| formula | symmetry | theory | remark | result |
|---|---|---|---|---|
| ordered Sn0.5Ge0.5O2 | Cmmm | HSE06@PBE | - | theoretical minimum direct band gap 2.432 eV |
| purple plague (AuAl2) | - | PET-OMat-S (machine-learned potential) | without LO-TO splitting | maximum zone-center phonon frequency (no LO-TO splitting) 232 cm-1 |